First-principles data

## a-In-Zn-O (cation ratio In:Zn = 1:3), Zn atom (bonded to 5 O; to 4 O without the defect; 3.59 Å from the defect) at interstitial H (charge -1; as H on metal; nearest metals Zn at 1.6 Å, Zn at 1.7 Å, Zn at 2.8 Å, Zn at 3.1 Å and Zn at 3.2 Å)
r2SCAN results
remark: such values missed their lab check; a learned potential made the glass; usually not the lowest form at this charge; includes a lasting rearrangement of the glass
⁶⁷Zn NQCC (C_Q): -25.1 MHz
asymmetry parameter of the nuclear quadrupole interaction: 0.36